Compound, Symmetry, Case, Method, Remark, Result
MgPd₈, No. 139, -, PET-OMat-S (machine-learned potential), without LO-TO splitting, highest optical phonon frequency at Γ 256 cm-1
ZrNi₄Cu, No. 216, "neutral Cu vacancy, 24-atom simulation cell", r²SCAN, -, average outward movement of the atoms coordinating the defect site 0.004 Å; maximum host-atom displacement Δr_max 0.061 Å
NbSi₂₆C₂₇, No. 216, -, HSE06, doubtful, largest single-site spin moment (m_max) 0.166 μ_B
Zr₆C₅, No. 12, "N at the C position (site 1 of 3), substituted fraction x = 1/15", r2SCAN+SOC, -, density of states within about 0.4 eV of the Fermi energy 0.265 states/eV per atom
Sr₄CaTe₅ (110), No. 139, 9.8 Å thick film, r2SCAN+D4, -, ionisation energy 4.72 eV
Sc5PS4, Immm, "neutral Sc vacancy (site 3 of 3), 30-atom cell", r²SCAN, -, average outward movement of the atoms coordinating the defect site 0.013 Å; maximum host-atom displacement Δr_max 0.053 Å
Zr₆PdBi₂, No. 157, "Cd at the Bi position, substituted fraction x = 1/6", r²SCAN, -, unit-cell parameter a 8.011 Å; lattice parameter c 3.663 Å; average nearest-neighbor distance at the 9-coordinate dopant site 3.051 Å; volume change per atom -0.550 %
Hf2WCr3, R-3m, "neutral Cr-on-Hf antisite, 24-atom cell", LDA, -, degree of spin polarisation around EF 9.54 %
SrRuIrSi₂, No. 119, "Ag at the Ru position, substituted fraction x = 1/5", HSE06, -, density of states within about 0.4 eV of the Fermi energy 0.266 states/eV per atom
HfZrSe₂H₄, No. 6, -, RPA@r2SCAN, -, "energy of mixing ΔE_mix (reference states: HfSeH₂ and ZrSeH₂, both in space group R3m) 2.245 meV/atom"
HgInPSe (11-20), No. 160, 6.3 Å thick film, WC, doubtful: it includes the strain energy of another functional's geometry, E_surf 0.52 J/m^2
TiS₂I₂, -, two-dimensional structure, HSE12, -, calculated largest spacing between adjacent energy levels near the Fermi level 2.089 eV; calculated energy separation between the highest filled and lowest empty states 2.089 eV